| Crystal | Symmetry | Case | Theory | Remark | Result |
|---|---|---|---|---|---|
| Sc3NiAl5 | P-62m | (10-10) surface, 11.6 Å film | SG4 | - | calculated energy band gap 0.00 eV |
| hexagonal GaPdMg | P-62m | (10-10)-oriented surface, 8.5 Å film | r2SCAN+SOC | doubtful: it includes the strain energy of another functional's geometry | surface energy γ 1.13 J/m^2 |
| RhPd4Ni4 | I4/mmm | (110) surface, 22.4 Å film | optPBE-vdW | doubtful: it includes the strain energy of another functional's geometry | surface energy γ 1.64 J/m^2 |
| tetragonal Ga$_2$Ca$_2$Sr | P4/mbm | Sr-site La (La$_{\mathrm{Sr}}$), 1 in 6 | HSEsol | - | mean density of states in a window of roughly ±0.4 eV centred on E$_F$ 0.552 states/eV per atom |
| Hf3Co2Ni2Si5 | Pmm2 | - | HSEsol | - | mean density of states in a window of roughly ±0.4 eV centred on E$_F$ 0.384 states/eV per atom |
| monoclinic Pb$_2$SnCd$_3$Na$_3$K$_3$S$_{12}$ | C2 | - | DFT-LDA | doubtful: it includes the strain energy of another functional's geometry | excess enthalpy over a mechanical mixture of I-4 KNaCdSnS$_4$ and I-4 KNaCdPbS$_4$ 0.117 meV/atom |
| tetragonal RuNb$_7$ | I4/mmm | (100)-oriented surface, 9.1 Å film | GGA-PBEsol | - | mean density of states in a window of roughly ±0.2 eV centred on E$_F$ 0.965 states/eV per atom |
| BaSrCa2Cu2N2 | Amm2 | - | r2SCAN+D3(BJ)-ATM | - | formation enthalpy -0.51 eV atom⁻¹ |
| Mn5Co | P-62m | - | MEAM (force field) | - | mean atomic volume 12.1 A^3/atom |
| tetragonal Al$_4$GaN$_2$P$_3$ | I-4m2 | - | GGA-PBEsol | - | mean atomic volume 15.7 A^3/atom |
| rhombohedral ZnHg$_3$MgTe$_5$ | R3m | (11-20)-oriented surface, 9.1 Å film | r²SCAN | - | ionisation energy 5.36 eV |
| FeAlO4 | I41md | - | r2SCAN-L | not the ground state | calculated E$_{gap}$ (HOMO-LUMO) 0.000 eV |